Calculated properties

gas-phase reaction Zn(NEt2)2 → Zn(NEt2) + NEt2 by a collision-limit estimate on ωB97M-V//PBE0-D3(BJ) (remark: not checked against measurements) → log10 of an upper bound on the high-pressure rate constant in s⁻¹ at 200 °C -13.2, log10 of an upper bound on the high-pressure rate constant in s⁻¹ at 300 °C -7.3, log10 of an upper bound on the high-pressure rate constant in s⁻¹ at 400 °C -3.1
gas-phase reaction GaCl2(NC4H8) → GaCl2 + NC4H8, NC4H8: pyrrolidino by a collision-limit estimate on PBE0-D3(BJ) (remark: not checked against measurements) → log10 of an upper bound on the high-pressure rate constant in s⁻¹ at 200 °C -12.0, log10 of an upper bound on the high-pressure rate constant in s⁻¹ at 300 °C -6.4, log10 of an upper bound on the high-pressure rate constant in s⁻¹ at 400 °C -2.5
the gas-phase reaction Zr(OH) → Zr + OH by a collision-limit estimate on CCSD(T)//PBE0-D3(BJ) (remark: not checked against measurements; spin-orbit coupling is treated only roughly; a ground state's spin is unsure) → log10 of an upper bound on the high-pressure rate constant in s⁻¹ at 200 °C -40.3, log10 of an upper bound on the high-pressure rate constant in s⁻¹ at 300 °C -30.5, log10 of an upper bound on the high-pressure rate constant in s⁻¹ at 400 °C -23.6
gas-phase reaction Al(Me-amd)3 → Al(Me-amd)2 + Me-amd, Me-amd: N,N'-dimethylacetamidinato by a collision-limit estimate on PBE0-D3(BJ) (remark: not checked against measurements) → log10 of an upper bound on the high-pressure rate constant in s⁻¹ at 200 °C -28.3, log10 of an upper bound on the high-pressure rate constant in s⁻¹ at 300 °C -19.8, log10 of an upper bound on the high-pressure rate constant in s⁻¹ at 400 °C -13.8